Calculated properties

According to PBEsol on HSE06 geometries, the complex formed by Sr substituting for Zr and Ta substituting for Zr in monoclinic zirconia (charge -2, spin 1/2, about C1 symmetry, nucleus: Sr with 7 O at 2.29 to 2.48 Å, part of the defect, 3.36 Å from the atom with the most spin) has an electric quadrupole coupling constant of strontium-87 of 39.3 MHz and an atomic spin population (Voronoi partitioning) of 0.001 electrons.